Calculated properties

compound; symmetry; case; method; remark; association energy (energy cost of separating the pair) for (S_O-V_Hf)⁰ from S_O⁰ + V_Hf⁰ [eV]
monoclinic HfO2; P21/c; S on O's site next to a vacancy of Hf; HSE06; "S_O–v_Hf(0) can rearrange into a lower defect; S_O–v_Hf can rearrange into a lower defect; the host may rearrange around v_Hf(0)"; 7.23